DFT (LDA) predicts that intermetallic MnNi₃Ga₂ (P3̄m1, trigonal) (-1.5% (0001) biaxial strain) has a magnetic moment of 0.63 μB/atom.

DFT-HSE06 predicts that TiN (P-6m2) has a magnetic moment of 0.47 μB/atom.

DFT-r2SCAN predicts that TiReSSe₃ (P3m1, trigonal) has a magnetic moment of 0.15 μB/atom.

r2SCAN+SOC predicts that L12 Co₃Pt has a magnetic moment of 1.57 μB/atom.

DFT-r2SCAN gives Fe4CoNi (P2/m) a magnetic moment of 2.36 μB/atom.

PBEsol+SOC gives W2CrSi2C5 (P3m1) a magnetic moment of 0.13 μB/atom.

DFT-r2SCAN predicts that SrFeOsO₆ (strontium iron osmium oxide) (P312, trigonal) has a magnetic moment of 0.22 μB/atom.

MS1 predicts that epsilon-tricobalt nitride has a magnetic moment of 0.79 μB/atom.

DFT-PBEsol predicts that EuMnCoP₂ (europium manganese cobalt phosphide) (I4̄m2, tetragonal) has a magnetic moment of 1.36 μB/atom.

r2SCAN+rVV10 predicts that VHfS4 (P-6m2) has a magnetic moment of 0.17 μB/atom.

MVS gives ZnIrF₆ (zinc iridium fluoride) (R3̄, rhombohedral) a magnetic moment of 0.12 μB/atom.

LAK predicts that NbWCr2 (Fm-3m) (on the lattice of VWCr2) has a magnetic moment of 0.17 μB/atom.